DFT results

crystal	case	method	remark	change in average atomic-site electrostatic potential from the bottom layer to the top layer [mV]
bilayer GaSe-type Ga$_2$SeTe, AbbA BccB stacking, top layer flipped relative to the bottom one so that Se faces Se, top layer Se-Ga-Ga-Te from the bottom	stacking written from the bottom layer up, anion sites capitalized	rev-vdW-DF2 with spin-orbit coupling	not checked against measurements	-15.6